[r²SCAN] Ni3IrGe2Si2 in I4mm (remark: doubtful: the cell and its end members may not have kept one structure): enthalpy of mixing ΔH_mix from the Pmm2 end members Ni2GeSi and Ir2GeSi = -33.22 meV atom⁻¹
[GGA-PBE] NiIrGeSi in Pmm2, No. 25 (remark: doubtful: the cell and its end members may not have kept one structure): enthalpy of mixing ΔH_mix from the Pmm2 end members Ni2GeSi and Ir2GeSi = -34.76 meV atom⁻¹